First-principles data

SiHMe3 adsorbed on bare NiSi(010), in the setting Pnma, whose b is the shortest axis, molecular adsorbate, areal density 0.89 nm⁻² / r2SCAN+rVV10 (remark: the thin slab distorts; the surface is metastable, as it has a lower form) / minimum H-Ni distance between adsorbate H and surface Ni: 1.63 Å / largest change in Si-H bond length on adsorption: 0.061 Å / largest change in Si-C bond length on adsorption: -0.010 Å
atomic H adsorbed on Al/Ni-terminated NiAl(110) precovered with 6.4 Al(CH3) per nm², 0.94 nm² cell / rev-vdW-DF2 / nearest surface Ni distance from adsorbate H: 1.68 Å